compound & space group & system & functional & remark & result \\
\hline
TiSi$_2$ & Cmcm & anti-site disordering, long-range order parameter 0.75, where 1 is ordered and 0 random, atoms at rest, averaged over directions & r²SCAN + Kubo-Greenwood on PBEsol geometries & not checked against measurements & ρ$_{res}$ 176 μΩ·cm \\
Ta$_2$N & P-3m1 & randomly distributed C_N substitutional defects, 12.1 per 100 lattice sites, or 36% of the N sites, atoms at rest, averaged over directions & PBEsol + Kubo-Greenwood & not checked against measurements; the extrapolation to zero broadening is over 20% unsure; may be somewhat high, as the method gives the perfect crystal a resistivity too & ρ$_{res}$ 5.4 μΩ·cm; residual electrical resistivity normalized by defect concentration 0.45 μΩ cm per % of sites \\